Calculations on PtAuIn<sub>3</sub> intermetallic (P2/m) with DFT (r2SCAN) yield an average distance from the Pt site to its 11 nearest neighbors of 2.977 Å. Calculations on Y<sub>4</sub>CoPtPd intermetallic (P2/m) with DFT (r2SCAN) yield an average distance from the Pt site to its 11 nearest neighbors of 3.100 Å.